| crystal | space group | case | method | remark | result |
|---|---|---|---|---|---|
| YScCSe | R3m | Xe_{i}^0 defect, cell size N_atoms = 64 | HSE06 | - | calculated largest energy gap near the Fermi level 0.690 eV; calculated gap between the highest occupied and lowest unoccupied levels 0.000 eV |
| W3MoGe4Si4 | P4mm | V_{Ge}^0 defect (next to 1 Mo, 5 Si and 4 W), cell size N_atoms = 48 | HSE06 | - | density of states within about 0.4 eV of the Fermi energy 0.213 states/eV per atom |
| YPdGe2 | Cmcm | (001)-oriented surface, thickness t = 8.5 Å | PBEsol | - | vacuum work function 4.06 eV |
| MgZn4CdHg4Se4Te6 | P1 | - | PBEsol | - | enthalpy of formation -0.37 eV per atom |
| Ti2Se | C2/m | (100)-oriented surface, thickness t = 13.7 Å | PET-OMat-S (machine-learned potential) | - | surface energy per unit area 0.82 J m⁻² |
| NpFe4Al8 | I4/mmm | - | MS1 | doubtful | density of states within about 0.4 eV of the Fermi energy 0.808 states/eV per atom; near-EF spin polarization -61.66 %; largest single-site spin moment (m_max) 3.700 μB |
| K2CdSiTe4 | I-42m | - | EV93 | - | conduction-band effective mass 0.42 m0 |
| Hg4ZnSe2Te3 | R3m | - | PBEsol | - | K0 46 GPa |
| Al7P3As4 | R3m | - | r2SCAN | - | unit-cell parameter a 3.954 Å; unit-cell edge length c 67.82 Å |
| CdHg5STe5 | Cm | neutral Te-on-Hg antisite (site 5 of 5), 36-atom cell | HSE06 | - | calculated largest energy gap near the Fermi level 0.237 eV; calculated gap between the highest occupied and lowest unoccupied levels 0.237 eV |
| V2Se3SN6Cl4 | P1 | - | rev-vdW-DF2 | - | directionally averaged hole effective mass (harmonic mean) 2.247 m0; E_mix (ref. VS2N3Cl2 and VSe2N3Cl2, both P-1) -7.542 meV/atom |
| Co3Ni4Cu | P2/m | neutral C interstitial, 32-atom cell | PBEsol | - | density of states within about 0.4 eV of the Fermi energy 1.224 states/eV per atom; near-EF spin polarization -60.50 %; total spin magnetic moment of the cell 26.23 μB; largest single-site spin moment (m_max) 1.694 μB |
| TiMo3S6Se2 | Pmm2 | - | GFN1-xTB (tight binding) | doubtful: it relaxed to a cell whose proportions differ from the given one's by over 8% | density of states within about 0.4 eV of the Fermi energy 0.501 states/eV per atom |
| Mg2VI6 | P-31m | I_{Mg}^0 defect, cell size N_atoms = 27 | r2SCAN+D3(BJ) | doubtful: the moment doesn't fit the electron count, so bands are partly filled on this k-mesh | total spin magnetic moment of the cell 9 μB; largest single-site spin moment (m_max) 2.758 μB |
| MgLa2Ir3Ge4 | C222 | Pb_{Ge} defect (site 1 of 3), 1-in-12 replacement | HSE06 | - | substitution energy E_sub 1.81 eV |
| TiAu | - | (100)-oriented slab, ~14 Å thick, outermost Au replaced by Cu | HSE06 | - | density of states within about 0.2 eV of the Fermi energy 0.455 states/eV per atom; near-EF spin polarization 5.57 %; largest single-site spin moment (m_max) 1.340 μB |
| PdCo2NiGe2 | P3m1 | (11-20)-oriented surface, thickness t = 6.0 Å | optB86b-vdW | doubtful: it includes the strain energy of another functional's geometry | surface energy per unit area 1.74 J m⁻² |
| FeCo2Ni | P4mm | (110) surface, 5.2 Å film | BEEF-vdW | - | vacuum work function 4.84 eV |
| IrNi4 | I4/m | (100)-oriented surface, thickness t = 8.4 Å | HSE06 | doubtful | vacuum work function 4.50 eV |
| SrLaNiO4 | I4mm | (100) surface, 7.6 Å film | PBEsol | - | calculated VBM–CBM gap 0.00 eV |
| Sc3Zn4Al2 | C2/m | - | HSE03 | - | density of states within about 0.2 eV of the Fermi energy 0.552 states/eV per atom |
| ZrNbW2N4 | P-6m2 | (11-20)-oriented surface, thickness t = 4.4 Å | r2SCAN+SOC | - | density of states within about 0.2 eV of the Fermi energy 0.451 states/eV per atom |
| Ba3ScHf2O9 | P-3m1 | Nb_{Hf} defect, 1-in-4 replacement | r2SCAN+SOC | doubtful: it includes the strain energy of another functional's geometry | substitution energy E_sub -0.63 eV |
| Ba2SrPbO5 | P-42m | - | WC | doubtful: it includes the strain energy of another functional's geometry | enthalpy of formation -2.17 eV per atom |